First-principles data

Formula & Symmetry & Method & Result \\
\hline
Zr$_{3}$TaC$_{4}$ & Pm-3m, cubic & r2SCAN & elastic constant C$_{11}$ 537 GPa; elastic constant C$_{12}$ 117 GPa; elastic constant C$_{44}$ 188 GPa \\
TlPuO$_{3}$ & Fd-3m, cubic & r2SCAN+U & Pu spin moment magnitude (with SOC) 2.62 μB; net spin magnetic moment including spin–orbit interaction 2.84 μB per formula unit \\
Co$_{4}$RhS$_{8}$ & C2/m, monoclinic & r2SCAN & imaginary part of the dielectric constant due to interband transitions at 3 eV 12; imaginary part of the dielectric constant due to interband transitions at 5 eV 6.8 \\
SrCa2VCl8 & P2/m & HSE06 & largest unsigned sphere-projected magnetic moment among vanadium sites 2.53 μB \\
ordered ZnSe$_{0.75}$S$_{0.25}$ & P-43m, cubic & r2SCAN & shear modulus μ 31.3 GPa; Young's modulus 81.4 GPa; Poisson's ratio 0.30; density 5.02 g cm⁻³; bulk modulus B 68.0 GPa; universal anisotropy 0.82 \\
Mg$_{7}$Mn$_{5}$O$_{12}$ & P3m1, trigonal & r2SCAN+U & electron DOS effective mass 0.55 m0; effective density of states in the conduction band at 300 K 1e+19 cm⁻³; energy difference from the first conduction band to the next with the same spin 0.36 eV; hole effective mass m$_{h}$* 7.2 m0; density-of-states mass m$_{d}$* for holes 7.9 m0; N$_{v}$ at 300 K 5.5e+20 cm⁻³ \\
gallium sesquisulfide & I4$_{1}$md, tetragonal & r2SCAN+rVV10 & electron DOS effective mass 0.96 m0; effective density of states in the conduction band at 300 K 2.4e+19 cm⁻³; energy offset of the second conduction band from the first 0.16 eV; hole effective mass m$_{h}$* 1.1 m0; density-of-states mass m$_{d}$* for holes 2.4 m0; N$_{v}$ at 300 K 9.2e+19 cm⁻³ \\
Mg2AgZn2 & C2/c & r2SCAN & avg. Bader vol. (Mg) 6.7 Å3; avg. Bader vol. (Ag) 28.3 Å3; avg. Bader vol. (Zn) 22.8 Å3 \\
Sc$_{4}$MgIr$_{3}$ & R-3m, rhombohedral & r2SCAN & K$_{0}$ 137 GPa \\
La$_{3}$NiGa$_{3}$Sn$_{2}$ & P-62m, hexagonal & r2SCAN & calculated E$_{g}$ 0.00 eV \\
CsRb$_{4}$CuSb$_{2}$ & R-3m, rhombohedral & r2SCAN+rVV10 & formation enthalpy -0.48 eV/atom \\
RbGe$_{3}$TaO$_{9}$ & P-6c2, hexagonal & r2SCAN & elastic constant C$_{11}$ 118 GPa; elastic constant C$_{12}$ 27.2 GPa; elastic constant C$_{13}$ 54.9 GPa; elastic constant C$_{33}$ 170 GPa; elastic constant C$_{44}$ 33.1 GPa \\